DFT results

bare monoclinic ZrO2(-111), recoil ejection of O from the surface, kick 25° from the outward normal at a random open azimuth to the O atom, which has 2 O-Zr bonds to the surface and is outermost, 1.33 nm² cell at 0 K, one trajectory after a recoil of 13.18 eV | r2SCAN molecular dynamics | force pulling the O atom back toward the surface at 58.09 fs: 0.48 eV/Å
(111)-oriented aluminum with 14.5 × 10¹⁴ oxygen atoms/cm² added to its bare surface, recoil ejection of O from the surface, outermost O atom with 3 O-Al bonds to the surface, 11.43 eV recoil along the outward surface normal, 0.83 nm² cell, 0 K, single trajectory | r2SCAN molecular dynamics | force pulling the O atom back toward the surface at 56.41 fs: 0.24 eV/Å